First-principles data

InGa4P4Sb(100) surface (space group Imm2), thickness t = 4.0 Å by HISS → electron affinity 3.62 eV
Al2PAs(100) surface (space group Pca21), thickness t = 13.6 Å by DFT-HSE06 → electron affinity 4.01 eV
K2PdS2(100) surface (space group Immm), thickness t = 10.8 Å by DFT-r2SCAN → electron affinity 2.52 eV
Rb2ReI6 (space group Fm-3m), (111) surface, 6.5 Å film by TASK (remark: not the ground state) → electron affinity 3.59 eV
CoPTe(010) surface (space group P21/c), thickness t = 14.4 Å by r2SCAN+rVV10 → electron affinity 4.83 eV
Ba4PI5 (space group C2/m), (100) surface, 10.1 Å film by MGGAC → electron affinity 2.59 eV
TiNiGe, (110) thin film, thickness ≈ 8 Å, indices referred to the ordered cell, Si substituted for the outermost Ge by DFT-PBEsol → electron affinity 4.04 eV
PbSnSTe (space group Cm), (010) surface, 10.7 Å film by DFT (LDA) → electron affinity 4.08 eV
Cs4HgP2 (space group R-3m), (11-20) surface, 15.3 Å film by DFT (LDA) → electron affinity 1.46 eV
BeCd2ZnS4 (space group R3m), (11-20) surface, 9.6 Å film by DFT-HSE06 → electron affinity 3.56 eV
BeZn3S2Se2(11-20) surface (space group R3m), thickness t = 9.5 Å by r2SCAN+D3(BJ)-ATM → electron affinity 3.22 eV
InSbSeTe2, neutral tellurium vacancy (V_Te) (next to 3 In) in a sheet, 35 atoms/cell by EV93 (remark: doubtful) → electron affinity 3.99 eV
Rb5Cl4I(100) surface (space group C2/m), thickness t = 13.7 Å by DFT-HSE06 → electron affinity 0.99 eV
CaYIr(110) surface (space group F-43m), thickness t = 7.1 Å by DFT-r2SCAN → electron affinity 3.00 eV
MgZn2O3(010) surface (space group Cc), thickness t = 4.8 Å by DFT-PBEsol → electron affinity 3.56 eV
In2S3 (indium sulfide) (space group Pbam), isolated sheet, thickness 1 layer by HSE06+D3(BJ) → electron affinity 4.10 eV
NaAlP2Se6, isolated sheet by r2SCAN+rVV10 → electron affinity 3.78 eV
Pb2SnS3(010) surface (space group Pmmn), thickness t = 6.2 Å by DFT-PBEsol → electron affinity 3.66 eV
ScInS3, yttrium at the scandium position (Y_Sc) in a sheet, 1-in-4 replacement by DFT-HSE06 (remark: doubtful) → electron affinity 4.02 eV
AgBS2(001) surface (space group C2/c), thickness t = 9.2 Å by DFT-r2SCAN → electron affinity 4.11 eV
HfPtSe3Te (space group Cm), isolated sheet, N = 2 layers by r2SCAN+D3(BJ) (remark: doubtful) → electron affinity 4.71 eV
Ti2GeO6 (space group P42/mnm), (001) surface, 8.8 Å film by LDA+U → electron affinity 4.71 eV
Cs2FeF6(11-20) surface (space group P-3m1), thickness t = 9.1 Å by DFT-PBEsol → electron affinity 5.58 eV
BaSnNb2O8(100) surface (space group C2/m), thickness t = 9.0 Å by DFT-HSE06 → electron affinity 4.10 eV
Cs3F2Cl (space group P-3m1), (11-20) surface, 11.0 Å film by optB88-vdW → electron affinity 1.40 eV
GeSi5(010) surface (space group P21/m), 5.8 Å layer with hydrogen surface passivation by DFT-HSE06 → electron affinity 3.05 eV
La2FeAlO6(100) surface (space group I4/m), thickness t = 5.4 Å by WC (remark: not the ground state) → electron affinity 3.87 eV
Ca2ZrSnS6(010) surface (space group P21/c), thickness t = 14.0 Å by DFT-r2SCAN → electron affinity 5.18 eV
GaAlP2(001) surface (space group P21/m), thickness t = 12.9 Å by HISS → electron affinity 3.60 eV
GaAl4N5(100) surface (space group I-4), thickness t = 13.9 Å by PBEsol+D3(BJ) → electron affinity 4.90 eV
NaAlI4 (sodium tetraiodoaluminate) (space group I-4), (100) face, thickness t = 14.3 Å by r2SCAN+rVV10 → electron affinity 2.42 eV
Cs2Te3 (space group Immm), (100) surface, 4.4 Å film by DFT (LDA) → electron affinity 2.65 eV